Computed values

- In4AuSb5 (space group Imm2): r2SCAN+SOC calculated band gap 0.0 eV
- L12 InAg3, +2.25% [001]/[110] shear strain: HSE06 hybrid DFT calculated band gap 0.0 eV